Computed values

We ran r²SCAN on SrCd2P2 (P-3m1) and found that its vibrational free energy (50 K) is 28 meV/atom, its vibrational free energy (100 K) is 23 meV/atom, its vibrational free energy (200 K) is 2 meV/atom, its vibrational free energy (298 K) is -31 meV/atom, its vibrational free energy (600 K) is -175 meV/atom and its vibrational free energy (1000 K) is -425 meV/atom.
We ran r²SCAN on hexagonal Al$_{23}$V$_{4}$ (No. 194) and found that its vibrational free energy (50 K) is 47 meV/atom, its vibrational free energy (100 K) is 45 meV/atom, its vibrational free energy (200 K) is 35 meV/atom, its vibrational free energy (298 K) is 15 meV/atom, its vibrational free energy (600 K) is -85 meV/atom and its vibrational free energy (1000 K) is -277 meV/atom.
When monoclinic Cr$_{3}$Se$_{4}$ is calculated with r²SCAN, the vibrational free energy (50 K) is 31 meV/atom, the vibrational free energy (100 K) is 28 meV/atom, the vibrational free energy (200 K) is 10 meV/atom, the vibrational free energy (298 K) is -19 meV/atom, the vibrational free energy (600 K) is -151 meV/atom and the vibrational free energy (1000 K) is -384 meV/atom.
When rhombohedral SrGeF$_{6}$ (strontium hexafluorogermanate) (No. 148) is calculated with r²SCAN, the vibrational free energy (50 K) is 53 meV/atom, the vibrational free energy (100 K) is 50 meV/atom, the vibrational free energy (200 K) is 34 meV/atom, the vibrational free energy (298 K) is 10 meV/atom, the vibrational free energy (600 K) is -101 meV/atom and the vibrational free energy (1000 K) is -305 meV/atom.
We ran r²SCAN on filled skutterudite CeFe4P12 and found that its vibrational free energy (50 K) is 58 meV/atom, its vibrational free energy (100 K) is 57 meV/atom, its vibrational free energy (200 K) is 50 meV/atom, its vibrational free energy (298 K) is 35 meV/atom, its vibrational free energy (600 K) is -50 meV/atom and its vibrational free energy (1000 K) is -220 meV/atom.
When monoclinic Cl$_{2}$O$_{7}$Pr$_{2}$Ta$_{2}$ (No. 12) is calculated with r²SCAN, the vibrational free energy (50 K) is 58 meV/atom, the vibrational free energy (100 K) is 56 meV/atom, the vibrational free energy (200 K) is 45 meV/atom, the vibrational free energy (298 K) is 26 meV/atom, the vibrational free energy (600 K) is -70 meV/atom and the vibrational free energy (1000 K) is -254 meV/atom.
When triclinic BaFe$_{2}$O$_{8}$P$_{2}$ (No. 1) is calculated with r2SCAN+U, the vibrational free energy (50 K) is 82 meV/atom, the vibrational free energy (100 K) is 80 meV/atom, the vibrational free energy (200 K) is 71 meV/atom, the vibrational free energy (298 K) is 55 meV/atom, the vibrational free energy (600 K) is -28 meV/atom and the vibrational free energy (1000 K) is -189 meV/atom.
We ran r²SCAN on Tutton salt Tl$_{2}$Mg(SeO$_{4}$)$_{2}$·6H$_{2}$O and found that its vibrational free energy (50 K) is 162 meV/atom, its vibrational free energy (100 K) is 160 meV/atom, its vibrational free energy (200 K) is 149 meV/atom, its vibrational free energy (298 K) is 133 meV/atom, its vibrational free energy (600 K) is 55 meV/atom and its vibrational free energy (1000 K) is -91 meV/atom.
We ran r²SCAN on La2Si2O7 (P1) and found that its vibrational free energy (50 K) is 79 meV/atom, its vibrational free energy (100 K) is 78 meV/atom, its vibrational free energy (200 K) is 69 meV/atom, its vibrational free energy (298 K) is 53 meV/atom, its vibrational free energy (600 K) is -28 meV/atom and its vibrational free energy (1000 K) is -189 meV/atom.
When trigonal AgAsO$_{6}$Te (No. 163) is calculated with r²SCAN, the vibrational free energy (50 K) is 72 meV/atom, the vibrational free energy (100 K) is 70 meV/atom, the vibrational free energy (200 K) is 60 meV/atom, the vibrational free energy (298 K) is 44 meV/atom, the vibrational free energy (600 K) is -42 meV/atom and the vibrational free energy (1000 K) is -210 meV/atom.
We ran r2SCAN+rVV10 on rhombohedral C$_{2}$H$_{3}$O$_{3}$PPb (No. 148) and found that its vibrational free energy (50 K) is 154 meV/atom, its vibrational free energy (100 K) is 151 meV/atom, its vibrational free energy (200 K) is 141 meV/atom, its vibrational free energy (298 K) is 126 meV/atom, its vibrational free energy (600 K) is 52 meV/atom and its vibrational free energy (1000 K) is -89 meV/atom.
We ran r²SCAN on triclinic Ba$_{2}$B$_{2}$O$_{5}$ (barium pyroborate) (No. 2) and found that its vibrational free energy (50 K) is 87 meV/atom, its vibrational free energy (100 K) is 84 meV/atom, its vibrational free energy (200 K) is 72 meV/atom, its vibrational free energy (298 K) is 52 meV/atom, its vibrational free energy (600 K) is -40 meV/atom and its vibrational free energy (1000 K) is -214 meV/atom.